Calculated properties

Q: What does DFT (r2SCAN) give for N at the C position (site 4 of 4) in monoclinic Sn2Si3C4Ge (Cm, no. 8) (1 in every 12 substituted)?
A: The lattice parameter along the a axis is 5.913 Å, the lattice parameter b is 3.414 Å, the c is 14.46 Å, the ⟨d_NN⟩ at the dopant site is 1.819 Å and the per-atom volume change ΔV/V_0 is -0.232 %.